Calculated properties

crystal & case & functional & remark & result \\
\hline
Mo(OH)Cl₄ adsorbed on the Si-terminated Mo₃Si(110) surface & - & rev-vdW-DF2 & this method missed its lab check & formation energy (against Mo(s), HCl(g), H2O(g) and H2(g)) -4.38 eV \\
SiH3 adsorbed on Si-terminated C54-TiSi2(111) precovered with 10.3 Cl per nm² & 1.36 nm² cell & optB88-vdW//rev-vdW-DF2 & the same calculation in rev-vdW-DF2 missed its lab check on clean surfaces; the surface itself rearranges; the layer rearranges into a lower form than its reference; the layer has a lower arrangement that the search missed; may include a further rebuilding of the surface & formation energy (against SiH4(g) and H2(g)) 0.26 eV; change in adsorption energy from the clean surface (positive if weaker) 0.61 eV \\